We ran r²SCAN linear response, Monte Carlo on the Mn-Fe-Ni compound Mn3FeNi6 [#8] (transition: Curie) and found that its Curie temperature from linear-response exchange parameters is 906 K.